First-principles data

PBEsol gives a single W adatom on Ru(0001) with Ti in a quarter of its top layer (remark: not checked against measurements; the added element's arrangement is assumed) a hopping barrier along the easiest diffusion direction of 1.768 eV. PBEsol on HSE06 geometries predicts that a nearest-neighbor Zr_{Al}–H_{i} pair in aluminum nitride (AlN) (charge +1, spin 1/2, about Cs symmetry, nucleus: Zr with 5 N at 2.04 to 2.90 Å and 1 H at 2.09 Å, part of the defect, 2.09 Å from the atom with the most spin) (remark: this charge is never the stable one) has an atomic spin population (Voronoi partitioning) of 0.025 electrons. HSE06 gives a nearest-neighbor Sn_{Si}–K_{i} pair in quartz (silica) (space group P3221) (in its lowest form at each charge) (remark: depends on the cell's size; not checked against measurements) a trace of the relaxation volume tensor for q = +1, EF at the VBM of 39.8 Å^3, a V_rel (q = +1, EF = CBM) of 56.7 Å^3, a formation energy shift per percent of tensile biaxial (001) strain, q = +1, at EF = EV of -152 meV/%, a minimum ∂E_form/∂ε over orientations, uniaxial tension along [100] with lateral relaxation, charge state +1, Fermi level at Ev of -101 meV/% and an upper limit over orientations of the formation energy vs. tensile strain slope, uniaxial stress along [100], charge +1, Fermi energy at the valence band edge of -30 meV/%. harmonic transition-state theory on optB88-vdW//rev-vdW-DF2 gives the reaction Zr(CH3)2Cp2* → Zr(CH2)(CH3)Cp2* + H* on Al-terminated D023-ZrAl3(110) (remark: the same calculation in rev-vdW-DF2 missed its lab check on barriers; the barrier may be too low, as DFT didn't follow the whole path) a log10 of the forward rate constant in s⁻¹ at 200 °C of 4.2, a log10 of the forward rate constant in s⁻¹ at 300 °C of 5.8, a log10 of the forward rate constant in s⁻¹ at 400 °C of 6.8, a log10 of the reverse rate coefficient in s⁻¹ per surface site at 300 °C, for unit coverages of the reacting species of -1.0 and a log10 of the reactive sticking coefficient at 300 °C of -5.7. r²SCAN on HSE06 geometries predicts that a nearest-neighbor Ba_{Hf}–V_{O} pair in monoclinic hafnium oxide (charge -1, spin 1/2, on the O site with 3 Hf at a mean 2.08 Å, about C1 symmetry, nucleus: Ba with 8 O at 2.38 to 3.37 Å, part of the defect, 3.54 Å from the atom with the most spin) has a ¹³⁷Ba nuclear quadrupole coupling constant of -126 MHz and an atomic spin population (Voronoi partitioning) of 0.166 electrons. r²SCAN+rVV10 gives the reaction N-SiH2Cl* + N → N-SiHCl* + NH (hydrogen abstraction by a radical; following N-H* + SiH2Cl2 → N-SiH2Cl* + HCl; the grafted Si is bonded to one NH of the surface) on β-Si3N4(0001) terminated with 6.0 NH2 and 6.0 NH groups per nm² (1.50 nm² cell) (remark: not checked against measurements) a forward barrier from the adsorbed state of 0.42 eV, a transition state energy ETS referenced to the non-interacting reactants of 0.31 eV, an E(TS) − E(adsorbed products) of 0.22 eV and an overall barrier Eb (biggest climb from any state to a downstream state, up to and including desorption) of 0.44 eV. rev-vdW-DF2 gives a P adatom on bare InAs(110) (remark: not checked against measurements; the adatom is metastable, as it's lower once it enters or rearranges the surface) an atomic adsorption energy with respect to the isolated atom (negative means binding) of -2.344 eV. DD-RSH-CAM gives the W_{Zn} defect in ordered Mg0.125Zn0.875Se (space group F-43m) (an ordered alloy, on the 4b site with 4 Se neighbours at a mean 2.47 Å) a 300 K emission peak width (FWHM) for capture of a CBM electron by the +2 charge state of 0.35 eV. ωB97M-V/SMD//B3LYP-D4 gives the H3PO4-assisted Si-O hydrolysis step in aqueous etching of SiO2 (modeled by the Si(OSiH3)2F-OSiH3 cluster) (3 further explicit waters, etchant at 1 mol/L, associative path) (remark: this method missed its lab check) a Gibbs free energy change for forming the third intermediate (adduct) from the isolated reactants at 25 °C of 55.7 kJ mol⁻¹. B3LYP-D4/C-PCM predicts that the first transition state in the aqueous acid hydrolysis of the Si-O bond of Si(OH)2F-OSi(OH)3 (a cluster model of SiO2) with H3O⁺ (no further explicit waters, etchant at 1 mol/L, associative path; at this point: Si-O forms and H transfer) has a silicon–oxygen separation along the bond to the leaving group of 1.750 Å, an absolute value of the imaginary frequency of 149 1/cm, an internuclear distance of the nascent Si–O bond of 2.249 Å and an angle between the forming bond and the leaving-group bond of 75 degrees. HSE06 on r²SCAN geometries gives SiGe (F-43m) at 6.25% O occupancy of the Ge site (1.5×10²¹ O atoms per cm³) (ordered alloy, periodic array of neutral dopants, at the undoped r2SCAN lattice, site symmetry mm2, no spin-orbit coupling) (remark: not checked against measurements; the host is distorted throughout the cell) a ratio of doped to undoped valence-band velocity, folding-corrected, at the level for one hole per dopant of 0.93, a Bloch character retained by the unfolded valence band at the energy to which one hole per dopant would empty it of 66 %, a fraction of valence-band states on O at the Fermi energy set by one hole per dopant of 0.9 % and a share of the band on the replaced atom before doping, valence band, at the level that one hole per dopant would reach of 3.7 %. HISS predicts that H_i in the interfacial region of SiO2 on Si(110) (3.0 Å into the amorphous SiO2 from interface 2, bonded to 1 O at charge +1, bonded to 1 Si at charge -1) (remark: one site in one model; its rebonding leaves an atom further out short of a bond; the H stays a proton, with its electrons on the stack's own atoms; its depth differs with its charge; the same calculation in HSE06 missed its lab check) has a spacing of the (q/q−1) and (q+1/q) charge transition levels, U_eff = ε(q/q−1) − ε(q+1/q), at q = 0 of -0.34 eV. r2SCAN gives B substituting for Al at the As core of the full 60° dislocation in aluminum arsenide (AlAs) (space group F-43m) (Burgers vector 1/2⟨110⟩, line along ⟨110⟩, glide plane (111), core structure: glide set, with a 5/7 ring and a single period, one defect per 16.1 Å of line) (remark: this method missed its lab check in Si) a binding energy to the dislocation in charge state 0 (positive = attractive) of 0.62 eV. rev-vdW-DF2 on r²SCAN+rVV10 geometries predicts that the reaction As-As + HCl → As-Cl + H-As of one molecule with one As-As bond in As2Se3 with an amorphous structure (at one 2.55 Å bond picked for a low transition state, with the attacked As bonded to 2 Se and 1 As, and the leaving As to 1 Se and 2 As at angles of 85° and 101° to the bond) (remark: the same calculation in r2SCAN+rVV10 missed its lab check on reaction energies; a learned potential made the glass) has a net reaction energy E_rxn (reference: molecule in vacuum and empty glass matrix, negative values favorable) of 0.03 eV. RPBE//rev-vdW-DF2 gives the reaction NiCp2(g) + 3 Al(N(CH3)2)3(g) → NiAl3(s) + 9 CH3NCH2(g) + 5 C2H2(g) + 9/2 H2(g) (remark: this method missed its lab check, putting depositions too far uphill) a reaction energy (electronic) of 17.64 eV, a reaction free energy at 200 °C with each gas at 1 bar of 4.91 eV, a reaction free energy at 300 °C with each gas at 1 bar of 2.67 eV and a reaction free energy at 400 °C with each gas at 1 bar of 0.42 eV. TASK predicts that a gallium vacancy near the interface of SiO2 with the two polar faces of GaN (0.6 Å into the GaN from interface 1, the Ga face, (0001), of GaN against SiO2, at a site bonded to 3 N + 1 O) (remark: one site in one model; a metastable level in HSE06; includes a wider rearrangement of the stack; the carrier is trapped on other atoms nearby; not converged with the cell's size; the same calculation in HSE06 missed its lab check) has a +3/+2 CTL relative to the GaN VBM of 0.84 eV. r²SCAN+rVV10 predicts that an α-In2Se3-type monolayer of AlGaSeTe2 (Te-Al-Se-Ga-Te from the bottom) (the polar form is the one with its fourfold metal below, in the reversed form with its fourfold metal above, on the polar form's lattice) (remark: not checked against measurements; the gap closes away from the polar form, so it's sensitive to the k-mesh; the polar form is unstable) has a total energy minus that of the polar structure of -309.50 meV per 5-atom cell. ωB97X-D3(BJ) predicts that the gas-phase reaction Al(CH3CH(CH3)O)(CH3)2 + SiCl(OSiH3)3 → Al(CH3CH(CH3)O)(CH3)Cl + Si(CH3)(OSiH3)3 (second reactant: a molecular model of a chloride; surface modeled: silica) has an Al–C interatomic distance for the bond that reacts in the first reactant of 1.95 Å, a Mayer bond index for the Al-C bond that reacts in the first reactant of 1.08, a Hirshfeld stockholder charge of the first reactant's aluminum atom of 0.61 e, a bond distance d(Si–Cl) (reactant 2, reacting bond) of 2.06 Å, a Si-Cl Mayer BO (reacting bond, reactant 2) of 1.12 and a Hirshfeld charge of the reacting Si atom in the second reactant of 0.57 e. r²SCAN+rVV10//rev-vdW-DF2 gives HCO adsorbed on Mo(321) precovered with 2.4 (Cp) per nm² (1.67 nm² cell) (remark: the same calculation in rev-vdW-DF2 missed its lab check on clean surfaces; the layer rearranges into a lower form than its reference) a formation energy relative to CH4(g), H2O(g) and H2(g) of 0.37 eV. TASK predicts that C on O's site with added H near the interface of amorphous HfO2 on amorphous InGaZnO4 (3.7 Å into the amorphous InGaZnO4 from interface 2) (remark: one site in one model; the glass itself may hold the carrier; the passivant doesn't stay bonded at the defect; includes a wider rearrangement of the stack; its depth differs with its charge; the same calculation in HSE06 missed its lab check) has a thermodynamic transition level ε(+7/+5) relative to the valence band maximum of amorphous InGaZnO4 of 1.92 eV and a thermodynamic transition level ε(+5/+3) relative to the valence band maximum of amorphous InGaZnO4 of 2.45 eV. B3LYP-D4/C-PCM with no outer waters gives Cr(C6H6O7)(H2O)4⁺ (aq) (octahedral, quartet, ligand bound by 1 alcohol O and 1 carboxyl O, protonated at carboxyl O ×2; ligand, in any protonation state: citrate) an O-H bond distance (most positive H) of 0.973 Å, an E_ZPE of 613.0 kJ mol⁻¹ and a coordination number of the Cr center of 6. r²SCAN+rVV10 gives the reaction YBr2* + F* + HBr(g) → YBr3* + HF(g) at a top Y atom (originally bonded to 8 F) on YF3(010) facet (1.66 nm² cell) (remark: not checked against measurements) a ΔE_uptake of the ligand of 0.12 eV. LAK on r²SCAN geometries gives an In atom (bonded to 5 O; 3.97 Å from the defect) at an O vacancy holding two H (charge 0; as two H on metals; the missing O was bonded to 4 In; nearest metals In at 2.1 Å, In at 2.2 Å, In at 2.5 Å, In at 2.5 Å and Ga at 3.6 Å) in amorphous In-Ga-Zn oxide (In:Ga:Zn = 3:1:2) (remark: such values missed their lab check, which had only other elements; a learned potential made the glass) an indium-115 quadrupolar coupling C_Q of -208 MHz. HSE06+D3(BJ) gives V_O near the a-Al2O3/1L-WSe2 interface (5.5 Å into the amorphous Al2O3 from interface 2, at a site bonded to 3 Al) (remark: one site in one model) a net spin magnetic moment in charge state +2 of 0.00 μ_B and a minimum Al–Al distance across the vacancy (q = +2) of 3.73 Å. transition-state theory on RPBE with PBEsol's prefactor gives a single Cr adatom at a close-packed step of Rh(100) (remark: the same calculation in r2SCAN+rVV10 missed its lab check on barriers; functionals disagree on its spin) a Γ_edge per path for hops along the step foot at 25 °C of 13000 s⁻¹, a Γ_edge per path for hops along the step foot at 100 °C of 700000 s⁻¹, a Γ_edge per path for hops along the step foot at 250 °C of 6.7e+07 s⁻¹ and a Γ_edge per path for hops along the step foot at 400 °C of 8.4e+08 s⁻¹. HSE06 ΔSCF on r²SCAN+rVV10 geometries gives a C atom (in C5H7O2; bonded to O and 2 C; one of 2 alike) of reacted acetylacetone (enol) (split into C5H7O2 (on Zr) and H (on O)) on hydroxylated monoclinic ZrO2(001), with 7.5 bridging OH per nm² (coverage 0.93 per nm²) (remark: not checked against measurements; other products may be lower) a ΔEB(C 1s) relative to C bonded to O and 2 C in the free Hacac molecule, C–O 1.25 Å, C–C 1.43–1.50 Å of -1.07 eV. ωB97M-V//r²SCAN+rVV10 gives HCOOH adsorbed on Ge(100)-(2×1) with one OH and one H per dimer, all OH on the same side of the row (coverage 0.78 per nm², intact) (remark: not checked against measurements) an adsorption energy (negative if bound) of -0.80 eV. LAK on r²SCAN geometries predicts that a Ga atom (bonded to 4 O; 3.91 Å from the defect) at an O vacancy (charge +2; the missing O was bonded to 4 In; nearest metals In at 2.2 Å, In at 2.5 Å, In at 2.5 Å, In at 2.6 Å and In at 3.1 Å) in amorphous In-Ga-Zn oxide (In:Ga:Zn = 4:1:1) (remark: such values missed their lab check; a learned potential made the glass) has a ⁷¹Ga quadrupole coupling C_Q (eQV_zz/h) of -8.5 MHz. transition-state theory with Eckart tunneling on PW6B95-D3(BJ)//ωB97X-D3(BJ) gives the gas-phase ligand exchange RhCl3 + Si(CH3)3(N(CH3)2) → Rh(N(CH3)2)Cl2 + SiCl(CH3)3 (remark: not checked against measurements; in ωB97M-V at 300 °C it's limited by collisions, so only an upper bound; a ground state's spin is unsure; needs a change of spin, so may be far slower; overstated, as the saddle lies below the reactants) a log10 of the singlet-channel high-pressure limiting rate coefficient in cm³ molecule⁻¹ s⁻¹ at 100 °C of -9.6, a log10 of the singlet-channel high-pressure limiting rate coefficient in cm³ molecule⁻¹ s⁻¹ at 200 °C of -9.5, a log10 of the singlet-channel high-pressure limiting rate coefficient in cm³ molecule⁻¹ s⁻¹ at 300 °C of -9.6 and a log10 of the singlet-channel high-pressure limiting rate coefficient in cm³ molecule⁻¹ s⁻¹ at 400 °C of -10.2. binary-encounter-Bethe (BEB) theory on G0W0 levels//ωB97X-D3(BJ) predicts that gaseous Sc(OAc)3 (name: tris(acetato)scandium) (remark: not checked against measurements) has a 12 eV total electron ionisation (EI) cross-section of 0.240 Å², a 15 eV total electron ionisation (EI) cross-section of 2.07 Å², a 20 eV total electron ionisation (EI) cross-section of 7.13 Å², a 30 eV total electron ionisation (EI) cross-section of 15.4 Å², a 50 eV total electron ionisation (EI) cross-section of 23.3 Å² and a 70 eV total electron ionisation (EI) cross-section of 25.9 Å². r2SCAN predicts that the Ag_{Al} defect in AlSc (space group Pm-3m) has a q_Bader(Ag) of -1.38 e, an Ag magnetic moment of 0 μ_B, a V_rel of 4.1 Å^3, a closest Ag-Sc contact of 2.91 Å and a closest Ag-Al contact of 3.34 Å. optB88-vdW//rev-vdW-DF2 gives the reaction SiH2I2* → SiH2I* + I* on Si-terminated MnP-type RhSi(011) (axes b < a < c) precovered with 10.1 F per nm² (1.58 nm² cell) (remark: the same calculation in rev-vdW-DF2 missed its lab check on clean surfaces' barriers; the layer has a lower arrangement that the search missed; the barrier may be too high, as the path starts above the reactants' lowest state; the surface itself rearranges; counts from the reactant's rearranged layer; the top may be too high, as its layer is in a higher form than the reactant's; may include a further rebuilding of the surface) an energy of the activated complex relative to the reactant in the gas phase of 1.77 eV.